Computed values

crystal & space group & system & method & largest lasting moment of a d shell in the paramagnet [μB] & largest instantaneous moment of a d shell [μB] & mass enhancement of the quasiparticles \\
\hline
La4Pd2Zn2BC & I4/mmm, #139 & - & PBEsol+DMFT & 0.000 & 0.847 & 1.005 \\
Hf2NbAlC4 & Pmmm & - & PBEsol+DMFT & 0.078 & 1.629 & 1.012 \\
Ti2O & Pnnm, #58 & in the Zr2O lattice & PBEsol+DMFT & 0.151 & 1.625 & 1.337 \\
TiTaMg2 & P4/mmm, #123 & - & PBEsol+DMFT & 0.798 & 1.901 & 1.496 \\